optB88-vdW+U+SOC predicts that PrNiO3 (R-3c) has a density of states within about 0.4 eV of the Fermi level of 0.321 states/eV per atom, a largest spin moment on one atom of 1.859 μB and a largest orbital moment on one atom, in size of 0.373 μB.